At the PBEsol level, Cd substituting for Ta in M-type LuTaO4 in C2/c (25% Cd) shows a M_tot per cell of 3 μB and a maximum site-projected spin moment of 0.580 μB. At the PBEsol level, neutral bismuth on the sulfur site in a sheet of Bi2S2Se (supercell of 35 atoms) shows a M_tot per cell of 0.994 μB and a maximum site-projected spin moment of 0.238 μB. At the r²SCAN level, germanium-site niobium in monoclinic GeCu2O4 in C2/c, no. 15 (on 1 of 4 sublattice sites) (remark: doubtful) shows a M_tot per cell of 0.000 μB and a maximum site-projected spin moment of 0.622 μB. According to r²SCAN, oxygen-site selenium in rhombohedral SrB2MnO6 in R-3, no. 148 (on 1 of 24 sublattice sites) has a M_tot per cell of 12 μB and a maximum site-projected spin moment of 2.727 μB. According to rVV10, silicon-site niobium in orthorhombic copper metasilicate in Pmma, no. 51 (on 1 of 8 sublattice sites) (remark: not the ground state) has a M_tot per cell of 7 μB and a maximum site-projected spin moment of 0.622 μB. At the r²SCAN level, S substituting for N (next to 1 As) in Mg2AsN3 in Cmc21 (1 in 24) (remark: doubtful: the cell isn't fully relaxed) shows a M_tot per cell of 1 μB and a maximum site-projected spin moment of 0.202 μB. According to PBEsol, a neutral N vacancy (next to 2 Ge and 1 Si) in SnGe4SiN8 in I-4 (28-atom cell) (remark: doubtful) has a M_tot per cell of 0.458 μB and a maximum site-projected spin moment of 0.035 μB. According to r²SCAN, N substituting for O (site 4 of 4) in ScTaO4 in P21 (12.5% N) has a M_tot per cell of 1 μB and a maximum site-projected spin moment of 0.532 μB.